| compound | case | functional | remark | result |
|---|---|---|---|---|
| otherwise H-covered Si(001)-2×1, with its top layer of Ge | band of the antisymmetric B-H stretch of BH2 bonded to two Ge (one mode per cell) at the reacting site after the step B2H6(g) → BH3* + BH3(g) (at the two atoms of one dimer (bare Ge and bare Ge)), 2.4 nm² cell | r2SCAN+rVV10 | the product may have lower forms | mean length of the stretching bonds 1.196 Å; Cartesian force constant between the bond's two atoms (along the bond) 21.6 eV/Å² |
| SiO2(101) (α-cristobalite, 4.9 single silanols/nm²) | band of the C-C stretch of CH bonded to two C and Hf (the higher in wavenumber of 2 such; 2 modes per cell) at the reacting site after the step O-Hf(C5H5)(NMe2)2* → O-HfH(C5H5)(NMe2)* + MeN=CH2 (earlier: HfCp(NMe2)3 binds at O-H and loses NMe2 as HNMe2), 1.6 nm² cell | DFT (PBEsol) | the product may have lower forms | mean length of the stretching bonds 1.419 Å |
| β-Si3N4(0001) with 6.0 NH2 and 6.0 NH per nm² | band of the N-H stretch of hydrogen-bonded NH2 bonded to two Si (2 modes per cell) at the reacting site after the step N-MoF5* + N2H4 → N-MoF4(NHNH2)* + HF (earlier: MoF6 binds at N-H and loses F as HF; one surface proton had also moved), 1.5 nm² cell | DFT (PBEsol) | the product may have lower forms | mean length of the stretching bonds 1.065 Å |